At the AM05 level, Cs1 H4 O8 P2 Rb1 (#6) (remark: doubtful: the cell and its end members may not have kept one structure) shows an E_mix (ref. CsH2PO4 and RbH2PO4, both P21/m) of 1.871 meV per atom.